| Compound | Symmetry | System | Functional | Remark | Result |
|---|---|---|---|---|---|
| PtTiZr2S8 | P2/m | - | MS-PBEl | - | onset of the high-absorption region (α ≥ 10/μm) 1.399 eV; reflectivity R(λ = 589 nm) 39.31 %; refractive index at a wavelength of 589 nm 4.047; imaginary refractive index (589 nm) 1.097; refractive index at a wavelength of 193 nm 1.937; imaginary refractive index (193 nm) 1.684 |
| (101) MoTaN surface | P4/nmm | 8.6 Å film | DFT-PBEsol | - | work function 4.62 eV |
| Sr4BaO5 | C2/m | - | DFT (LDA) | doubtful: it includes the strain energy of another functional's geometry | formation energy -3.18 eV atom⁻¹ |
| ZnPt2Ge2 | - | (11-20)-oriented film, about 9 Å thick (on the ordered crystal's own axes), with Ni for the outermost Pt | HISS | - | theoretical bandgap 0.00 eV |
| PtPdSi2 | Pmn21 | - | AM05 | - | density of states within about 0.4 eV of the Fermi energy 0.272 states/eV per atom |
| Mg4Sc4CoNi | Cmmm | - | DFT-r2SCAN | doubtful | average volume per atom 20.2 Å³/atom |
| Zr3HfP4 | P3m1 | - | DFT-r2SCAN | - | density of states within about 0.4 eV of the Fermi energy 0.291 states/eV per atom |
| GaPb7S4Te4 | P1 | far pair | DFT-PBEsol | doubtful: the reference from which the result counts may be unsound | pair interaction energy (negative = attractive) -0.154 eV |
| V5MnFe4 | P4/mmm | - | DFT-r2SCAN | doubtful | K_0 112 GPa |
| Al4Au8Ca | C2/m | neutral Al self-interstitial, 26-atom cell, from the pure elements | DFT-r2SCAN | - | defect formation enthalpy ΔH_f 0.52 eV |
| TaTi2Si3 | P2/m | (100) surface, 8.4 Å film | DFT-HSE06 | - | theoretical bandgap 0.00 eV |
| (100) Co2ZrAs2 surface | P4/nmm | 7.9 Å film | MS0 | doubtful | work function 4.32 eV |
| (11-20) Zn2BeMgTe4 surface | P3m1 | 10.6 Å film | DFT-HSE06 | - | mean distance to the closest neighbouring atom 2.562 Å; geometric slab thickness excluding atomic radii 9.500 Å; shortest interatomic distance d_min 2.359 Å |
| TiMo2NbTe4Se4 | Pm | - | rev-vdW-DF2 | - | average volume per atom 23.5 Å³/atom |
| AgZnGa | I4mm | (100) surface, 12.1 Å film | DFT-PBEsol | doubtful | density of states within about 0.2 eV of the Fermi energy 0.243 states/eV per atom |
| TiV2 | I4/mmm | - | DFT-PBEsol | - | elastic-constant Debye temperature T_D 356.3 K |